DFT results

## H interstitial in an amorphous In-W mixed oxide (In:W = 5:1 by moles of metal), mean over samples, EF = E_CBM, vs. ½H₂
r2SCAN results
remark: a learned potential made the glass; the activation energy is too high, to judge by measurements on In-Ga-Zn oxides
lowest formation energy plus long-range migration barrier (charge +1): 0.30 eV

## In interstitial in a-LaAlO₃, mean over the most stable site of each cell
r²SCAN+rVV10 on r²SCAN geometries results
remark: not checked against measurements; a learned potential made the glass
transition level above valence band (+3/+1): 2.13 eV

## bare Ir(111) surface, F atom (in F3S; bonded to S; one of 3 alike) of reacted SF4 (split into F3S (on Ir) and F (on Ir)), adsorption density 0.98 nm⁻²
RPBE ΔSCF on r²SCAN+rVV10 geometries results
remark: not checked against measurements; other products may be lower
core-level F 1s binding-energy shift (relative to F bonded to S in gaseous SF4, a mean over 4 such atoms, after adding the adsorbate-free surface's work function): -4.23 eV

## bare Si(100)-p(2×2) surface with asymmetric dimers, one impact of a neutral 25 eV Br atom, impact along the surface normal, target point offset 0.1 Å from the highest Si, initial lateral distances 0.10 Å to top Si and 1.82 Å to subsurface Si (1.4 Å deep), substrate temperature 0 K, depths referenced to the highest host atom, positive inward
r²SCAN molecular dynamics results
remark: one trajectory, not a mean
kinetic energy of the projectile (at 1.1 fs): 25.60 eV
kinetic energy of the projectile (at 9.1 fs): 26.09 eV
kinetic energy of the projectile (at 17 fs): 27.15 eV
kinetic energy of the projectile (at 24.7 fs): 27.67 eV
kinetic energy of the projectile (at 33 fs): 15.36 eV
kinetic energy of the projectile (at 48 fs): 5.14 eV